Calculated properties

D023-vanadium trialuminide / r2SCAN / interband ε2 (0.5 eV) 44 / interband ε2 (0.75 eV) 38 / interband ε2 (1 eV) 28 / interband ε2 (1.25 eV) 25 / interband ε2 (1.5 eV) 22 / interband ε2 (2 eV) 24
Bi₂FePd₃O₈ (P-1, triclinic) / r2SCAN+U / mean Bader basin volume (Bi) 17.9 Å³ / mean Bader basin volume (Fe) 7.5 Å³ / mean Bader basin volume (Pd) 14.1 Å³ / mean Bader basin volume (O) 11.4 Å³
LiTlTcCl6 (P-31c) / r2SCAN+rVV10 / electron mass (in the ab plane) 7.9 m_e / electron mass (along c) 8.8 m_e
Mg₂ZnO₃ (Cmc2₁, orthorhombic) / HSE06 / calculated band gap 4.30 eV
Ca₂BiVO₆ (Cmc2₁, orthorhombic) / r2SCAN shifted to the HSE06 gap / onset of direct absorption at 1 per μm 4.22 eV / calculated onset above band gap 0.01 eV / onset of direct absorption at 10 per μm 5.09 eV / direct absorption at 589 nm 0.00 per μm / efficiency of an ideal solar cell 0.5 μm thick by direct absorption 0.0 %
Ti₄C₂As (Cmcm, orthorhombic) / r2SCAN / elastic constant (C44) 118 GPa / elastic constant (C55) 140 GPa / elastic constant (C66) 159 GPa
Pd₈GaSi₂ (C2/m, monoclinic) / r2SCAN / colour CIELAB (L*) 79 / colour CIELAB (a*) 0.00 / colour CIELAB (b*) 3 / colour CIELAB (C*) 3
dithallium pentasulfide (Tl₂S₅) (P2₁2₁2₁, orthorhombic) / r2SCAN+rVV10 / hole mass (along c) 1.9 m_e / hole mass (along b) 2.1 m_e / hole mass (along a) 6.2 m_e